Calculated properties

According to HSE06, a near-interface O dangling bond (one Si back-bond) for SiO2 on Si0.75Ge0.25(110) biaxially strained to the Si lattice constant (5.7 Å into the amorphous SiO2 from interface 1, total charge 0, reaction: O-H + H′2 → O-H′ + HH′) (remark: one path at one site in one model; this method missed its lab check) has an energy of the initial state relative to the neutral passivated site alone and H2 in the gas of 0.09 eV, an energy of the transition state relative to the neutral passivated site alone and H2 in the gas of 2.89 eV and an energy of the final state relative to the neutral passivated site alone and H2 in the gas of 0.09 eV.